BaTiO<sub>3</sub> (barium titanium oxide) (C2/c); DFT (r2SCAN); ΔE<sub>f</sub> -3.3 eV per atom [lab value: BaTiO3 (P4mm): formation enthalpy = -394.8 kcal/mol]
Sc<sub>6</sub>Bi<sub>3</sub>Te<sub>2</sub>S (C2/m); DFT (LDA) (remark: doubtful: it includes the strain energy of another functional's geometry); ΔE<sub>f</sub> -1.2 eV per atom
ordered CdSe<sub>0.125</sub>Te<sub>0.875</sub> (R3m); DFT (r2SCAN); ΔE<sub>f</sub> -0.6 eV per atom
La-Pt-Zn compound La<sub>6</sub>PtZn<sub>5</sub> (Cmmm); DFT (r2SCAN); ΔE<sub>f</sub> -0.5 eV per atom
Mg-Zn-Al compound Mg<sub>2</sub>Zn<sub>3</sub>Al<sub>2</sub> (C2/m); PBEsol+D3(BJ) (remark: doubtful: it includes the strain energy of another functional's geometry); ΔE<sub>f</sub> 0.0 eV per atom
In<sub>3</sub>Ga<sub>2</sub>As<sub>3</sub>PSb (Cm); SevenNet-l3i5+D3(BJ) (machine-learned potential); ΔE<sub>f</sub> -0.2 eV per atom
MgHoSn (I4/mmm); DFT (PBEsol); ΔE<sub>f</sub> -0.6 eV per atom
Ta3Nb4 (I4/mmm); DFT (PBEsol); ΔE<sub>f</sub> 0.0 eV per atom